Simulation summary

With r²SCAN+U, we obtain for Sr2CoFeO6 (I4/mmm) an elastic stiffness constant C$_{11}$ of 269 GPa, an elastic stiffness constant C$_{12}$ of 77.7 GPa, an elastic stiffness constant C$_{13}$ of 83.4 GPa, an elastic stiffness constant C$_{33}$ of 255 GPa, an elastic stiffness constant C$_{44}$ of 91.8 GPa and an elastic stiffness constant C$_{66}$ of 80.2 GPa.